Computed values

crystal	symmetry	method	net magnetic moment μ [μB/atom]
MnFe2Co	Cmmm	DFT-PBEsol	1.77